formula & case & theory & remark & result \\
\hline
gas-phase NH$_{3}$ activation by Rh(CH$_{2}$CHCH$_{2}$)(CO) through oxidative addition to yield RhH(CH$_{2}$CHCH$_{2}$)(NH$_{2}$)(CO) & - & transition-state theory with Eckart tunneling on PBE0-D3(BJ)//ωB97X-D3(BJ) & the same calculation in ωB97M-V missed its lab check on rates; may be far slower at low pressure; the pair may be trapped as a complex & log10 of the rate constant in cm³ molecule⁻¹ s⁻¹ (100 °C, high-pressure limit) -17.7; log10 of the rate constant in cm³ molecule⁻¹ s⁻¹ (200 °C, high-pressure limit) -16.9; log10 of the rate constant in cm³ molecule⁻¹ s⁻¹ (300 °C, high-pressure limit) -16.3; log10 of the rate constant in cm³ molecule⁻¹ s⁻¹ (400 °C, high-pressure limit) -15.9 \\
gas-phase reaction HfCpCl3 + SiH(NH2)3 → HfHCpCl2 + SiCl(NH2)3 & second reactant: a molecular model of a hydride on nitride; surface modeled: silicon nitride & transition-state theory with Eckart tunneling on PBE0-D3(BJ)//ωB97X-D3(BJ) & not checked against measurements; another of the model's groups binds in the highest saddle, which may lie too low & log10 of the rate constant in cm³ molecule⁻¹ s⁻¹ (100 °C, high-pressure limit) -20.2; log10 of the rate constant in cm³ molecule⁻¹ s⁻¹ (200 °C, high-pressure limit) -18.7; log10 of the rate constant in cm³ molecule⁻¹ s⁻¹ (300 °C, high-pressure limit) -18.4; log10 of the rate constant in cm³ molecule⁻¹ s⁻¹ (400 °C, high-pressure limit) -18.2 \\
gas-phase reaction RuCp2 + Si(OH)(NH2)3 → Ru(OSi(NH2)3)Cp + CpH & second reactant: a molecular model of a silanol on nitride; surface modeled: silicon nitride & transition-state theory with Eckart tunneling on r2SCAN-D4//ωB97X-D3(BJ) & not checked against measurements; another of the model's groups binds in the highest saddle, which may lie too low; part of the path wasn't followed, so the barrier may be higher & log10 of the rate constant in cm³ molecule⁻¹ s⁻¹ (100 °C, high-pressure limit) -36.2; log10 of the rate constant in cm³ molecule⁻¹ s⁻¹ (200 °C, high-pressure limit) -31.8; log10 of the rate constant in cm³ molecule⁻¹ s⁻¹ (300 °C, high-pressure limit) -28.9; log10 of the rate constant in cm³ molecule⁻¹ s⁻¹ (400 °C, high-pressure limit) -26.8 \\
gas-phase reaction Mo(cyclo[CH2CHCHCHCHCHCH])(CO)2 + cyclo[NHSiH2NHSiH2] → MoH(cyclo[CH2CHCHCHCHCHCH])(cyclo[NSiH2NHSiH2])(CO)2 & second reactant: a molecular model of a silazane ring of two Si; surface modeled: silicon nitride & transition-state theory with Eckart tunneling on ωB97M-V//ωB97X-D3(BJ) & not checked against measurements; a structure keeps a stray imaginary mode & log10 of the rate constant in cm³ molecule⁻¹ s⁻¹ (100 °C, high-pressure limit) -16.5; log10 of the rate constant in cm³ molecule⁻¹ s⁻¹ (200 °C, high-pressure limit) -16.3; log10 of the rate constant in cm³ molecule⁻¹ s⁻¹ (300 °C, high-pressure limit) -16.1; log10 of the rate constant in cm³ molecule⁻¹ s⁻¹ (400 °C, high-pressure limit) -15.9 \\
gas-phase reaction WCl$_{5}$ + HCOOH → W(HCOO)Cl$_{4}$ + HCl & - & transition-state theory with Eckart tunneling on PBE0-D3(BJ)//ωB97X-D3(BJ) & the same calculation in ωB97M-V missed its lab check on rates; strong spin-orbit coupling is left out & log10 of the rate constant in cm³ molecule⁻¹ s⁻¹ (100 °C, high-pressure limit) -15.6; log10 of the rate constant in cm³ molecule⁻¹ s⁻¹ (200 °C, high-pressure limit) -15.2; log10 of the rate constant in cm³ molecule⁻¹ s⁻¹ (300 °C, high-pressure limit) -14.8; log10 of the rate constant in cm³ molecule⁻¹ s⁻¹ (400 °C, high-pressure limit) -14.6 \\
bimolecular gas-phase abstraction step OH + Zn(C$_{2}$H$_{5}$)$_{2}$ → H$_{2}$O + Zn(CH$_{3}$CH)(C$_{2}$H$_{5}$) & - & transition-state theory with Eckart tunneling on r2SCAN-D4//ωB97X-D3(BJ) & in ωB97M-V at 300 °C it's limited by collisions, so only an upper bound; overstated, as the saddle lies below the reactants & log10 of the rate constant in cm³ molecule⁻¹ s⁻¹ (100 °C, high-pressure limit) -9.2; log10 of the rate constant in cm³ molecule⁻¹ s⁻¹ (200 °C, high-pressure limit) -9.2; log10 of the rate constant in cm³ molecule⁻¹ s⁻¹ (300 °C, high-pressure limit) -9.2; log10 of the rate constant in cm³ molecule⁻¹ s⁻¹ (400 °C, high-pressure limit) -9.1 \\
gas-phase conversion of AlH(CH$_{3}$)$_{2}$ to Al(SiH$_{3}$)(CH$_{3}$)$_{2}$ via silylation by SiH$_{4}$ with release of H$_{2}$ & - & transition-state theory with Eckart tunneling on PW6B95-D3(BJ)//ωB97X-D3(BJ) & not checked against measurements & log10 of the rate constant in cm³ molecule⁻¹ s⁻¹ (100 °C, high-pressure limit) -26.3; log10 of the rate constant in cm³ molecule⁻¹ s⁻¹ (200 °C, high-pressure limit) -23.5; log10 of the rate constant in cm³ molecule⁻¹ s⁻¹ (300 °C, high-pressure limit) -21.7; log10 of the rate constant in cm³ molecule⁻¹ s⁻¹ (400 °C, high-pressure limit) -20.3 \\
bimolecular gas-phase abstraction step H + MoBr$_{4}$ → MoBr$_{3}$ + HBr & - & transition-state theory with Eckart tunneling on r2SCAN-D4//ωB97X-D3(BJ) & not checked against measurements & log10 of the rate constant in cm³ molecule⁻¹ s⁻¹ (100 °C, high-pressure limit) -9.0; log10 of the rate constant in cm³ molecule⁻¹ s⁻¹ (200 °C, high-pressure limit) -9.1; log10 of the rate constant in cm³ molecule⁻¹ s⁻¹ (300 °C, high-pressure limit) -9.2; log10 of the rate constant in cm³ molecule⁻¹ s⁻¹ (400 °C, high-pressure limit) -9.2 \\
gas-phase protolysis Ir(MeCp)(chd) + N2H4 → Ir(NH2NH)(chd) + MeCpH & MeCpH: 1-methylcyclopentadiene, chd: 1,3-cyclohexadiene & transition-state theory with Eckart tunneling on PW6B95-D3(BJ)//ωB97X-D3(BJ) & the same calculation in ωB97M-V missed its lab check on rates & log10 of the rate constant in cm³ molecule⁻¹ s⁻¹ (100 °C, high-pressure limit) -38.0; log10 of the rate constant in cm³ molecule⁻¹ s⁻¹ (200 °C, high-pressure limit) -33.2; log10 of the rate constant in cm³ molecule⁻¹ s⁻¹ (300 °C, high-pressure limit) -30.1; log10 of the rate constant in cm³ molecule⁻¹ s⁻¹ (400 °C, high-pressure limit) -27.8 \\
the gas-phase insertion SiCl4 + SiH2 → SiH2ClSiCl3 & - & transition-state theory with Eckart tunneling on CCSD(T)//ωB97X-D3(BJ) & the same calculation in ωB97M-V missed its lab check on rates; overstated, as the saddle lies below the reactants; may be far slower at low pressure & log10 of the rate constant in cm³ molecule⁻¹ s⁻¹ (100 °C, high-pressure limit) -14.5; log10 of the rate constant in cm³ molecule⁻¹ s⁻¹ (200 °C, high-pressure limit) -14.2; log10 of the rate constant in cm³ molecule⁻¹ s⁻¹ (300 °C, high-pressure limit) -14.0; log10 of the rate constant in cm³ molecule⁻¹ s⁻¹ (400 °C, high-pressure limit) -13.8 \\
gas-phase ligand exchange Ta((CH3)3CN)(N(CH3)2)3 + Si2H6 → TaH((CH3)3CN)(N(CH3)2)2 + CH3N(CH3)SiH2SiH3 & - & transition-state theory with Eckart tunneling on PBE0-D3(BJ)//ωB97X-D3(BJ) & not checked against measurements & log10 of the rate constant in cm³ molecule⁻¹ s⁻¹ (100 °C, high-pressure limit) -20.2; log10 of the rate constant in cm³ molecule⁻¹ s⁻¹ (200 °C, high-pressure limit) -19.4; log10 of the rate constant in cm³ molecule⁻¹ s⁻¹ (300 °C, high-pressure limit) -18.8; log10 of the rate constant in cm³ molecule⁻¹ s⁻¹ (400 °C, high-pressure limit) -18.4 \\
gas-phase abstraction Ru(dmbd)(CO)3 + CH3 → Ru(CH3C(CH2)C(CH2)CH2)(CO)3 + CH4 & dmbd: 2,3-dimethylbutadiene & transition-state theory with Eckart tunneling on PW6B95-D3(BJ)//ωB97X-D3(BJ) & not checked against measurements & log10 of the rate constant in cm³ molecule⁻¹ s⁻¹ (100 °C, high-pressure limit) -17.3; log10 of the rate constant in cm³ molecule⁻¹ s⁻¹ (200 °C, high-pressure limit) -16.6; log10 of the rate constant in cm³ molecule⁻¹ s⁻¹ (300 °C, high-pressure limit) -16.1; log10 of the rate constant in cm³ molecule⁻¹ s⁻¹ (400 °C, high-pressure limit) -15.6 \\
gas-phase reaction Mo(CO)5 + HOSiH2OSiH2OH → MoH(OSiH2OSiH2OH)(CO)5 & second reactant: a molecular model of a pair of neighbouring silanols; surface modeled: silica & transition-state theory with Eckart tunneling on PW6B95-D3(BJ)//ωB97X-D3(BJ) & not checked against measurements; a proton relay through the neighboring OH wasn't searched, and can be far lower & log10 of the rate constant in cm³ molecule⁻¹ s⁻¹ (100 °C, high-pressure limit) -25.9; log10 of the rate constant in cm³ molecule⁻¹ s⁻¹ (200 °C, high-pressure limit) -23.8; log10 of the rate constant in cm³ molecule⁻¹ s⁻¹ (300 °C, high-pressure limit) -22.3; log10 of the rate constant in cm³ molecule⁻¹ s⁻¹ (400 °C, high-pressure limit) -21.3 \\
gas-phase insertion pathway from MoO$_{2}$Br$_{2}$ + SiH$_{2}$ to MoO$_{2}$(SiH$_{2}$Br)Br & - & transition-state theory with Eckart tunneling on r2SCAN-D4//ωB97X-D3(BJ) & the same calculation in ωB97M-V missed its lab check on rates; in ωB97M-V at 300 °C it's limited by collisions, so only an upper bound; overstated, as the saddle lies below the reactants; may be far slower at low pressure & log10 of the rate constant in cm³ molecule⁻¹ s⁻¹ (100 °C, high-pressure limit) -9.4; log10 of the rate constant in cm³ molecule⁻¹ s⁻¹ (200 °C, high-pressure limit) -9.3; log10 of the rate constant in cm³ molecule⁻¹ s⁻¹ (300 °C, high-pressure limit) -9.3; log10 of the rate constant in cm³ molecule⁻¹ s⁻¹ (400 °C, high-pressure limit) -9.2 \\
gas-phase reaction CH3C(O)OH + cyclo[OSiH2OSiH2OSiH2OSiH2] → CH3C(O)OSiH2OSiH2OSiH2OSiH2OH & second reactant: a molecular model of a siloxane ring of four Si; surface modeled: silica & transition-state theory with Eckart tunneling on ωB97M-V//ωB97X-D3(BJ) & not checked against measurements & log10 of the rate constant in cm³ molecule⁻¹ s⁻¹ (100 °C, high-pressure limit) -22.5; log10 of the rate constant in cm³ molecule⁻¹ s⁻¹ (200 °C, high-pressure limit) -21.1; log10 of the rate constant in cm³ molecule⁻¹ s⁻¹ (300 °C, high-pressure limit) -20.1; log10 of the rate constant in cm³ molecule⁻¹ s⁻¹ (400 °C, high-pressure limit) -19.3 \\
gas-phase reaction Hf(N(CH3)2)3Cp + C6H5OH → Hf(OC6H5)(N(CH3)2)3 + CpH & second reactant: a molecular model of a phenolic hydroxyl; surface modeled: an oxidised carbon mask, or a resist & transition-state theory with Eckart tunneling on PBE0-D3(BJ)//ωB97X-D3(BJ) & not checked against measurements & log10 of the rate constant in cm³ molecule⁻¹ s⁻¹ (100 °C, high-pressure limit) -22.2; log10 of the rate constant in cm³ molecule⁻¹ s⁻¹ (200 °C, high-pressure limit) -21.1; log10 of the rate constant in cm³ molecule⁻¹ s⁻¹ (300 °C, high-pressure limit) -20.3; log10 of the rate constant in cm³ molecule⁻¹ s⁻¹ (400 °C, high-pressure limit) -19.7 \\
gas-phase formation of WO(C$_{2}$H$_{5}$)Cl$_{3}$ and Al(C$_{2}$H$_{5}$)$_{2}$Cl from WOCl$_{4}$ and Al(C$_{2}$H$_{5}$)$_{3}$ via ligand exchange & - & transition-state theory with Eckart tunneling on ωB97M-V//ωB97X-D3(BJ) & not checked against measurements; overstated, as the saddle lies below the reactants & log10 of the rate constant in cm³ molecule⁻¹ s⁻¹ (100 °C, high-pressure limit) -13.2; log10 of the rate constant in cm³ molecule⁻¹ s⁻¹ (200 °C, high-pressure limit) -13.8; log10 of the rate constant in cm³ molecule⁻¹ s⁻¹ (300 °C, high-pressure limit) -14.2; log10 of the rate constant in cm³ molecule⁻¹ s⁻¹ (400 °C, high-pressure limit) -14.4 \\
gas-phase reaction Ru(chd)(CO)2 + Si(OH)3(Si(OH)3) → Ru(Si(OH)3)2(chd)(CO)2 & second reactant: a molecular model of an oxygen vacancy, which is an Si-Si bond; surface modeled: silica; chd: 1,3-cyclohexadiene & transition-state theory with Eckart tunneling on PW6B95-D3(BJ)//ωB97X-D3(BJ) & not checked against measurements; overstated, as the saddle lies below the reactants & log10 of the rate constant in cm³ molecule⁻¹ s⁻¹ (100 °C, high-pressure limit) -14.2; log10 of the rate constant in cm³ molecule⁻¹ s⁻¹ (200 °C, high-pressure limit) -14.8; log10 of the rate constant in cm³ molecule⁻¹ s⁻¹ (300 °C, high-pressure limit) -15.2; log10 of the rate constant in cm³ molecule⁻¹ s⁻¹ (400 °C, high-pressure limit) -15.5 \\
gas-phase reaction Hf(CH3O)(MeCp)2(CH3) + B(OH)(OSiH3)2 → Hf(OB(OSiH3)2)(MeCp)2(CH3) + CH3OH & second reactant: a molecular model of boron's hydroxyl; surface modeled: silica & transition-state theory with Eckart tunneling on ωB97M-V//ωB97X-D3(BJ) & not checked against measurements; overstated, as the saddle lies below the reactants & log10 of the rate constant in cm³ molecule⁻¹ s⁻¹ (100 °C, high-pressure limit) -16.7; log10 of the rate constant in cm³ molecule⁻¹ s⁻¹ (200 °C, high-pressure limit) -16.9; log10 of the rate constant in cm³ molecule⁻¹ s⁻¹ (300 °C, high-pressure limit) -17.0; log10 of the rate constant in cm³ molecule⁻¹ s⁻¹ (400 °C, high-pressure limit) -17.1 \\
gas-phase ligand exchange Pt(CH3)2(cod) + Si2H6 → PtH(CH3)(cod) + CH3SiH2SiH3 & cod: 1,5-cyclooctadiene & transition-state theory with Eckart tunneling on PBE0-D3(BJ)//ωB97X-D3(BJ) & not checked against measurements; part of the path wasn't followed, so the barrier may be higher & log10 of the rate constant in cm³ molecule⁻¹ s⁻¹ (100 °C, high-pressure limit) -22.8; log10 of the rate constant in cm³ molecule⁻¹ s⁻¹ (200 °C, high-pressure limit) -21.3; log10 of the rate constant in cm³ molecule⁻¹ s⁻¹ (300 °C, high-pressure limit) -20.3; log10 of the rate constant in cm³ molecule⁻¹ s⁻¹ (400 °C, high-pressure limit) -19.6 \\
gas-phase protolysis Ir(EtCp)(cod) + HCOOH → Ir(HCOO)(cod) + EtCpH & EtCpH: 1-ethylcyclopentadiene, cod: 1,5-cyclooctadiene & transition-state theory with Eckart tunneling on r2SCAN-D4//ωB97X-D3(BJ) & the same calculation in ωB97M-V missed its lab check on rates & log10 of the rate constant in cm³ molecule⁻¹ s⁻¹ (100 °C, high-pressure limit) -24.2; log10 of the rate constant in cm³ molecule⁻¹ s⁻¹ (200 °C, high-pressure limit) -22.2; log10 of the rate constant in cm³ molecule⁻¹ s⁻¹ (300 °C, high-pressure limit) -21.0; log10 of the rate constant in cm³ molecule⁻¹ s⁻¹ (400 °C, high-pressure limit) -20.0 \\
gas-phase reaction IrF$_{6}$ + HCl → IrClF$_{5}$ + HF & - & transition-state theory with Eckart tunneling on PW6B95-D3(BJ)//ωB97X-D3(BJ) & the same calculation in ωB97M-V missed its lab check on rates; one step's saddle wasn't found in DFT; strong spin-orbit coupling is left out & log10 of the rate constant in cm³ molecule⁻¹ s⁻¹ (100 °C, high-pressure limit) -27.5; log10 of the rate constant in cm³ molecule⁻¹ s⁻¹ (200 °C, high-pressure limit) -24.0; log10 of the rate constant in cm³ molecule⁻¹ s⁻¹ (300 °C, high-pressure limit) -21.7; log10 of the rate constant in cm³ molecule⁻¹ s⁻¹ (400 °C, high-pressure limit) -20.1 \\
protolysis reaction MoCl$_{5}$(g) + CH$_{3}$CH(CH$_{3}$)OH(g) → Mo(CH$_{3}$CH(CH$_{3}$)O)Cl$_{4}$(g) + HCl(g) & - & transition-state theory with Eckart tunneling on ωB97M-V//ωB97X-D3(BJ) & this method missed its lab check on rates & log10 of the rate constant in cm³ molecule⁻¹ s⁻¹ (100 °C, high-pressure limit) -14.8; log10 of the rate constant in cm³ molecule⁻¹ s⁻¹ (200 °C, high-pressure limit) -15.0; log10 of the rate constant in cm³ molecule⁻¹ s⁻¹ (300 °C, high-pressure limit) -15.1; log10 of the rate constant in cm³ molecule⁻¹ s⁻¹ (400 °C, high-pressure limit) -15.1 \\
gas-phase SiH$_{2}$Cl$_{2}$ activation by CuCl through oxidative addition to yield CuH(SiHCl$_{2}$)Cl & - & transition-state theory with Eckart tunneling on r2SCAN-D4//ωB97X-D3(BJ) & the same calculation in ωB97M-V missed its lab check on rates; part of the path wasn't followed, so the barrier may be higher; needs a change of spin, so may be far slower; may be far slower at low pressure; a path in another spin may be far faster & log10 of the rate constant in cm³ molecule⁻¹ s⁻¹ (100 °C, triplet path, high-pressure limit) -38.6; log10 of the rate constant in cm³ molecule⁻¹ s⁻¹ (200 °C, triplet path, high-pressure limit) -33.3; log10 of the rate constant in cm³ molecule⁻¹ s⁻¹ (300 °C, triplet path, high-pressure limit) -29.7; log10 of the rate constant in cm³ molecule⁻¹ s⁻¹ (400 °C, triplet path, high-pressure limit) -27.3 \\